Calculated properties

| Crystal | Space group | Functional | Remark | Excess enthalpy over a mechanical mixture of Pnma MnCoSi and Pnma MnIrSi [meV per atom] |
|---|---|---|---|---|
| Mn2CoIrSi2 | No. 26 | r²SCAN+rVV10 | doubtful: it includes the strain energy of another functional's geometry | 20.31 |